LAK on r2SCAN geometries run on glassy InGaZnO₄, In atom (neighbours O at 2.08, 2.19, 2.21, 2.22, 2.30 and 2.33 Å; nearest metal Ga at 2.96 Å; 6.39 Å from the defect) at an O vacancy holding one H (charge 0; as H on metal; the missing O was bonded to 1 In and 3 Zn; nearest metals Zn at 1.7 Å, Zn at 1.9 Å, Zn at 2.6 Å, In at 2.7 Å and Ga at 3.2 Å) (remark: a learned potential made the glass; this form is never the stable one in HSE06) finished: site-projected s spin magnetisation (PAW sphere) = 0.001 electrons, p-electron spin moment of the atom within its PAW sphere = 0.000 electrons, l = 2 spin population in the atom's PAW augmentation sphere = 0.000 electrons
r2SCAN run on a-InGaZnO (In:Ga:Zn = 5:1:3), Zn atom (neighbours O at 1.89, 1.90 and 1.91 Å; nearest metal In at 3.15 Å; 2.27 Å from the defect) at an O vacancy (charge +1; the missing O was bonded to 2 In, 1 Ga and 1 Zn; nearest metals In at 2.1 Å, Zn at 2.3 Å, In at 2.6 Å, In at 3.2 Å and Ga at 3.2 Å) (remark: a learned potential made the glass; it may ionize in a larger cell; this form is never the stable one in HSE06) finished: site-projected s spin magnetisation (PAW sphere) = 0.005 electrons, p-electron spin moment of the atom within its PAW sphere = 0.010 electrons, l = 2 spin population in the atom's PAW augmentation sphere = 0.011 electrons
r2SCAN run on amorphous In-Ga oxide (In:Ga = 1:5), O atom (neighbours Ga at 1.83 Å (which has 4 O), Ga at 1.86 Å (3 O), In at 2.15 Å (6 O); 2.68 Å from the defect) at an O vacancy (charge +1; the missing O was bonded to 3 Ga; nearest metals Ga at 1.8 Å, Ga at 2.2 Å, Ga at 2.2 Å, Ga at 2.7 Å and Ga at 3.4 Å) (remark: a learned potential made the glass; this form is never the stable one in HSE06) finished: site-projected s spin magnetisation (PAW sphere) = 0.008 electrons, p-electron spin moment of the atom within its PAW sphere = 0.051 electrons
r2SCAN run on amorphous oxide of Ga and Zn in the atomic ratio 1:5, O atom (neighbours Ga at 1.83 Å (which has 3 O), Zn at 1.99 Å (4 O), Zn at 2.17 Å (5 O), Zn at 2.29 Å (5 O); 2.86 Å from the defect) at an O vacancy (charge +1; the missing O was bonded to 1 Ga and 3 Zn; nearest metals Ga at 1.5 Å, Zn at 1.9 Å, Zn at 2.2 Å, Zn at 2.3 Å and Zn at 3.4 Å) (remark: a learned potential made the glass; this form is never the stable one in HSE06) finished: site-projected s spin magnetisation (PAW sphere) = 0.004 electrons, p-electron spin moment of the atom within its PAW sphere = 0.070 electrons